DFT results

Formula, Symmetry, Theory, Calculated least direct gap [eV]
Sr₈As₅I, I4̄, HSE, 2.13